Compound  Case  Method  Mean Bader charge of Gd [e]  Mean Bader charge of Zr [e]  Mean Bader charge of O [e]
polar orthorhombic (Pca21) ZrO2 with Gd on 6.25% of the cation sites and compensating vacancies on 1.56% of the O sites  clamped to the polar phase's (001) plane at -3% biaxial strain, in its own lowest orientation, one quasi-random Zr30Gd2O63 cell  r2SCAN+rVV10  2.20  2.68  -1.35